Computed values

HSE06 gives a neutral Mg-on-Zn antisite defect (Mg_Zn) (site 5 of 5) in MgZn5S2Se4 [No. 8] (24-atom supercell, referenced to the pure elements) (remark: doubtful: it includes the strain energy of another functional's geometry) an E_form of -0.99 eV.

PBEsol predicts that neutral interstitial O (O_i) in Sr2CoNbO6 [No. 225] (40-atom supercell, referenced to the pure elements) has an E_form of 1.80 eV.